Simulation summary

Formula & Symmetry & System & Method & Result \\
\hline
MgInGaO₄ & R3m & under biaxial strain of -3% in the (0001) plane, other dimensions fixed & SevenNet-l3i5 (machine-learned potential) & energy relative to the unstrained cell 24.52 meV/atom; mean in-plane stress, positive in tension -11.69 GPa \\
2H-SiC & P6₃mc & sheared by +2.4% between the [112̄0] and [11̄00] axes & optB88-vdW & energy relative to the unstrained cell 3.801 meV/atom; shear stress 4.717 GPa \\
zinc-blende HgTe & - & +2% strain applied along the [111] axis & rev-vdW-DF2 & energy relative to the unstrained cell 1.947 meV/atom; uniaxial stress, positive in tension 0.862 GPa \\
r-BN & - & +1% (0001) biaxial strain & r2SCAN+rVV10 & energy relative to the unstrained cell 5.851 meV/atom; mean in-plane stress, positive in tension 10.87 GPa \\
LaCoNiAs2 & I-4m2 & -2% uniaxial strain along [001] & MACE-MPA-0 (machine-learned potential) & energy relative to the unstrained cell 1.453 meV/atom; uniaxial stress, positive in tension -1.462 GPa \\
YZnPO & R3̄m & sheared by +2.25% between the [11̄00] and [112̄0] axes & r²SCAN & energy relative to the unstrained cell 1.651 meV/atom; shear stress 1.431 GPa \\
chalcopyrite CuGaSe₂ & - & [100] axis strained by +1.6%, remaining dimensions unchanged & r²SCAN & energy relative to the unstrained cell 1.646 meV/atom; uniaxial stress, positive in tension 1.501 GPa \\
GaN & - & [112̄0] axis strained by +2.4%, remaining dimensions unchanged & GFN1-xTB (tight binding) & energy relative to the unstrained cell 3.948 meV/atom; uniaxial stress, positive in tension 3.982 GPa \\
RuAl₂ & I4/mmm & +2.25% strain applied along the [001] axis & AM05+SOC & energy relative to the unstrained cell 4.470 meV/atom; uniaxial stress, positive in tension 4.568 GPa \\
chalcopyrite CdSiAs₂ & - & -1% (100) biaxial strain & mBEEF & energy relative to the unstrained cell 1.808 meV/atom; mean in-plane stress, positive in tension -1.067 GPa \\
ScCu4In & F-43m & +0.8% uniaxial strain along [001] & PET-OMat-S (machine-learned potential) & energy relative to the unstrained cell 0.334 meV/atom; uniaxial stress, positive in tension 0.895 GPa \\
Zn₂STe & P3m1 & +3% strain applied along the [112̄0] axis & GGA-PBEsol & energy relative to the unstrained cell 4.602 meV/atom; uniaxial stress, positive in tension 2.064 GPa \\
MgCd₃SeTe₃ & P3m1 & +1.5% strain applied along the [112̄0] axis & DFT-LDA & energy relative to the unstrained cell 0.744 meV/atom; uniaxial stress, positive in tension 0.518 GPa \\
Ba₂SrCu₃O₆ & C2/m & +0.8% (100) biaxial strain & GGA-PBEsol & energy relative to the unstrained cell 1.317 meV/atom; mean in-plane stress, positive in tension 1.846 GPa \\
BaAu2O4 & I41/a & +1.2% uniaxial strain along [001] & GGA-PBEsol & energy relative to the unstrained cell 1.054 meV/atom; uniaxial stress, positive in tension 1.884 GPa \\
Mg₂CdHgS₂Se₂ & Pmm2 & +1.5% (010) biaxial strain & DFT-LDA & energy relative to the unstrained cell 2.845 meV/atom; mean in-plane stress, positive in tension 1.289 GPa \\